Computed values

CoCu<sub>5</sub>Pt (R3m)
functional: MACE-MPA-0 (machine-learned potential)
lowest optical phonon at the zone centre (negative if imaginary): 41.44 cm⁻¹

Ca<sub>2</sub>FeO<sub>6</sub>Ta (P4/mmm)
functional: MACE-MPA-0 (machine-learned potential)
lowest optical phonon at the zone centre (negative if imaginary): -63.43 cm⁻¹